Computed values

Crystal & Case & Functional & Remark & Harmonic frequency [cm⁻¹] \\
\hline
amorphous SiO₂ with a surface OH density of 4.1 nm⁻² & band of the Si-O stretch of OH bonded to Si (mixed with the symmetric Si-O stretch of OH bonded to Si; motion of the slab's own bonds; the 3rd highest in wavenumber of 3 such; one mode per cell) at the reacting site after the step O-H* + SiMe3Cl → O-SiMe3* + HCl, 1.5 nm² supercell & r²SCAN+rVV10 & such values missed their lab check in r2SCAN+rVV10; one small patch, and a learned potential made the glass; the product may have lower forms & 945 \\